Calculated properties

- bcc elemental tin in Im-3m: PET-MAD-S 1.6 (machine-learned potential) E − Eβ-Sn 105.7 meV/atom